Computed values

DFT-r2SCAN predicts that substitutional Co on the Si site in Ni2Si (Pnma) (element-rich limits at μ_i = μ_i(pure element) or where a vacancy formation energy reaches zero, other compounds neglected) (remark: not checked against measurements) has a Co impurity formation energy in the Ni-rich limit, referenced to bulk Co of 0.12 eV and a Co impurity formation energy in the Si-rich limit, referenced to bulk Co of 1.70 eV.
PBEsol ΔSCF on r2SCAN+rVV10 geometries predicts that a surface Co atom (bonded to 9 Co, and to F of the adsorbate; 0.2 Å above the adsorbate-free surface's top heavy atom; one of 2 alike) beside intact adsorbed HfF4 on bare Co(0001) slab (adsorption density 1.19 nm⁻²) (remark: its lab check passed, but had no case like this; its calibration, in a metal, may not carry over; about the mean of a spin-split line) has a Co 2p3/2 core-level binding energy relative to E_F (calibrated against one experimental peak) of 778.22 eV.
PBE0-D3(BJ)/SMD//B3LYP-D4 gives the aqueous cleavage of the Si-Ge bond of Si(GeH3)(OH)2-GeH3 (a cluster model of SiGe) by F⁻ (4 further explicit waters, etchant at 1 mol/L, associative path) (remark: this method missed its lab check) a Gibbs free energy of the product complex relative to the separated reactants at 25 °C of -58.1 kJ/mol.
CCSD(T)//ωB97X-D3(BJ) predicts that the gas-phase dissociative electron attachment e⁻ + ZrCl3(NMe2) → ZrCl2(NMe2)⁻ + Cl (remark: not checked against measurements) has an E_th (thermochemical, 0 K) of 4.09 eV.